At the r²SCAN+rVV10 level, Sr2Au2Bi in Cmmm shows a shear modulus of 23 GPa and a Young's modulus of 60 GPa.
According to r2SCAN, the neutral point defect V_O in Hf3GeO8 in I-42m (O-rich) has a formation energy of 4.41 eV.
According to RPA, on RPBE's structures, the (001) surface of ZrMoN in P4/nmm has an adsorption energy of CO in the RPA of -0.50 eV.
According to r2SCAN, Li2SrMg10 in Fmmm has a density of 1.81 g/cm³, an energy above competing phases of 22 meV/atom, a cohesive energy of 1.74 eV/atom and a states at Fermi level of 0.57 per eV per atom.
Experimentally, HfBe5 (P6/mmm) has a density of 6.006 g/cm³ (X-ray density). At the r2SCAN level, HfBe5 in P6/mmm shows a density of 6.11 g/cm³, an energy above competing phases of -20 meV/atom, a cohesive energy of 4.49 eV/atom and a states at Fermi level of 0.25 per eV per atom.
Experimentally, Zn (P63/mmc) has a mean surface energy of 0.83 J/m² (at melting point). At the r²SCAN+rVV10 level, the (11-20) surface of hcp Zn in P63/mmc shows a surface energy of 1.23 J/m².
According to r2SCAN, NiCo3As3S5 in R3 has a largest atomic moment of 0.64 μB, a magnetisation of 0.13 T, a size of the spin polarisation at Fermi level of 100 % and a lead of parallel spins over the best other order of 33 meV per magnetic atom.
At the r2SCAN level, K2In4O7 in P-31m shows a formation energy of -1.77 eV per atom.
According to PBEsol, TiW2Re in Immm has a density of 16.39 g/cm³, an energy above competing phases of 24 meV/atom and a states at Fermi level of 0.46 per eV per atom.
At the r²SCAN+U level, ScV2O6 in P2_1/m shows a volume of 12.5 Å³ per atom.
At the revTPSS level, Ni7PtSi8 in P-1 shows a formation energy of -0.59 eV per atom.
At the r2SCAN level, UTc2Ni in I4/mmm (remark: the magnetic order is undecided) shows a largest atomic moment of 0.75 μB, a magnetisation of 0.00 T and a size of the spin polarisation at Fermi level of 0.00 %.
At the r2SCAN level, V4SiC3(20-21) surface in P6_3/mmc shows a surface energy of 2.14 J/m².
According to r2SCAN, BaCaTi2O6 in Amm2 has a density of 4.82 g/cm³, an energy above competing phases of 31 meV/atom and a cohesive energy of 6.45 eV/atom.
At the r²SCAN+U level, MgCdFe2Ti2(PO4)6 in R3 shows a density of 3.41 g/cm³ and an energy above competing phases of 6 meV/atom.
At the r2SCAN level, La10MgTi7O30 in P3 shows a formation energy of -3.62 eV per atom.